Simulation summary

HSE predicts that ZnRh2NiC (P4/mmm, tetragonal) (remark: without LO-TO splitting) has a highest-frequency Γ mode without LO–TO splitting of 522 1/cm.